Simulation summary

monoclinic Pt₇PdGe₂Si₆ [No. 6], Va_Pt× (site 2 of 7), 32 atoms per supercell, pure elements as reference
functional: r²SCAN
energy of formation: 2.3 eV

monoclinic ordered WS₁.₅Te₀.₅ [No. 10], Te_W× (next to 5 S and 1 Te), 24 atoms per supercell, pure elements as reference
functional: LAK
remark: doubtful: it includes the strain energy of another functional's geometry
energy of formation: 6.4 eV

orthorhombic Pb₃SnS₄ [No. 25], Snᵢ×, 32 atoms per supercell, pure elements as reference
functional: r²SCAN
energy of formation: 2.3 eV

orthorhombic In₆AlSb₇ [No. 44], Va_In× (site 2 of 3), 28 atoms per supercell, pure elements as reference
functional: GGA-PBEsol
remark: doubtful
energy of formation: 2.2 eV

trigonal TiSnS₄ [No. 164], Va_S× (site 1 of 4), 36 atoms per supercell, pure elements as reference
functional: PET-OMat-S+D3(BJ) (machine-learned potential)
energy of formation: 1.9 eV

tetragonal Ba₂ZnAl₇ [No. 115], Va_Al× (site 1 of 5), 40 atoms per supercell, pure elements as reference
functional: optPBE-vdW
remark: doubtful: it includes the strain energy of another functional's geometry
energy of formation: 1.4 eV

orthorhombic HfSnSi₂O₈ [No. 65], Hf_Si×, 24 atoms per supercell, pure elements as reference
functional: DFT-LDA
remark: doubtful: it includes the strain energy of another functional's geometry
energy of formation: -2.3 eV

trigonal Mg₃Cd₃S₂Se₄ [No. 156], Cd_Mg× (next to 3 S and 1 Se), 36 atoms per supercell, pure elements as reference
functional: r²SCAN
energy of formation: 1.5 eV

rhombohedral Sr₃Bi₂Se₆ [No. 166], Sr_Bi×, 33 atoms per supercell, pure elements as reference
functional: HSE06+D3(BJ)
remark: doubtful: it includes the strain energy of another functional's geometry
energy of formation: -2.8 eV

tetragonal La₂Fe₂GeSi [No. 99], Feᵢ×, 24 atoms per supercell, pure elements as reference
functional: SCAN
remark: doubtful: it includes the strain energy of another functional's geometry
energy of formation: 2.1 eV

tetragonal Sr₂Cu₄Ga₃Sn [No. 115], Va_Ga× (4-fold site), 30 atoms per supercell, pure elements as reference
functional: r²SCAN
energy of formation: 1.1 eV

K2Mo3As3 [P-6m2], neutral H interstitial, 32-atom cell, from the pure elements
functional: GGA-PBEsol
energy of formation: -0.8 eV

monoclinic Ti₃Mo₄RuN₈ [No. 8], Va_N× (site 3 of 8), 32 atoms per supercell, pure elements as reference
functional: r²SCAN
energy of formation: 2.3 eV

tetragonal cadmium silicon arsenide [No. 115], Va_Cd×, 32 atoms per supercell, pure elements as reference
functional: HSE
remark: doubtful: it includes the strain energy of another functional's geometry
energy of formation: 1.3 eV

tetragonal CdZnSnSe₄ [No. 82], Va_Sn×, 35 atoms per supercell, pure elements as reference
functional: MS-B86bl
remark: doubtful: it includes the strain energy of another functional's geometry
energy of formation: 3.5 eV

cubic copper thiophosphate [No. 215], P_Cu×, 32 atoms per supercell, pure elements as reference
functional: GGA-PBEsol
energy of formation: 1.8 eV

SnSi2 [P2/m], neutral Sn interstitial, 24-atom cell, Si-rich
functional: HSE
remark: doubtful: it includes the strain energy of another functional's geometry
energy of formation: 2.7 eV

trigonal Zr₃NbAl₂C₂ [No. 156], Va_Al× (next to 6 Al, 3 Nb and 3 Zr), 32 atoms per supercell, pure elements as reference
functional: HSE
remark: doubtful: it includes the strain energy of another functional's geometry
energy of formation: 3.3 eV

monoclinic Ca₂MnSbO₆ [No. 12], Hᵢ×, 40 atoms per supercell, pure elements as reference
functional: MS-PBEl
remark: not the ground state; doubtful: it includes the strain energy of another functional's geometry
energy of formation: 3.8 eV

hexagonal Sc₂ZrAl₆ [No. 191], Va_Zr×, 54 atoms per supercell, pure elements as reference
functional: PET-OMat-S (machine-learned potential)
energy of formation: 2.4 eV

RhPd2In4 [I4/mmm], neutral C interstitial, 28-atom cell, from the pure elements
functional: MS1
remark: doubtful: it includes the strain energy of another functional's geometry
energy of formation: 4.3 eV

monoclinic CsRbAgSb [No. 11], Agᵢ×, 32 atoms per supercell, pure elements as reference
functional: HSE
remark: doubtful: it includes the strain energy of another functional's geometry
energy of formation: 2.2 eV

trigonal RuCu₃Al₆ [No. 156], Va_Al× (site 3 of 6), 30 atoms per supercell, pure elements as reference
functional: PET-OMAD-S (machine-learned potential)
energy of formation: 2.5 eV

rhombohedral La₂Rh₃Ge [No. 166], La_Rh×, 24 atoms per supercell, pure elements as reference
functional: r²SCAN
energy of formation: 3.1 eV

monoclinic Co₃NiGe₈ [No. 5], Va_Co× (site 3 of 3), 36 atoms per supercell, pure elements as reference
functional: GGA-PBEsol
energy of formation: 1.4 eV

rhombohedral GaAl₆N₃P₄ [No. 160], Ga_Al× (site 5 of 6), 42 atoms per supercell, pure elements as reference
functional: mBEEF
remark: doubtful: it includes the strain energy of another functional's geometry
energy of formation: 0.6 eV

tetragonal MgTaRh₂ [No. 139], Va_Rh×, 32 atoms per supercell, pure elements as reference
functional: BEEF-vdW
remark: doubtful: it includes the strain energy of another functional's geometry
energy of formation: 2.6 eV

rock-salt scandium nitride [No. 225], Va_N×, in the nitrogen-rich limit, using a cell of 32 atoms
functional: PET-MAD-S 1.6 (machine-learned potential)
energy of formation: 4.5 eV

monoclinic In₂GaAlP₄ [No. 6], Va_P× (site 3 of 8), 32 atoms per supercell, pure elements as reference
functional: r2SCAN+D4
energy of formation: 4.1 eV

Hf2AlN MAX phase [P63/mmc], neutral N interstitial, 32-atom cell, from the pure elements
functional: OFR2
remark: doubtful: it includes the strain energy of another functional's geometry
energy of formation: -0.9 eV

cubic Sc₅CuS₈ [No. 216], Cu_S× (next to 1 Cu and 3 Sc), 28 atoms per supercell, pure elements as reference
functional: r²SCAN
energy of formation: 4.7 eV

monoclinic Y₂Pt₈P [No. 8], Oᵢ×, 33 atoms per supercell, pure elements as reference
functional: vdW-DF-cx
remark: doubtful: it includes the strain energy of another functional's geometry
energy of formation: -1.8 eV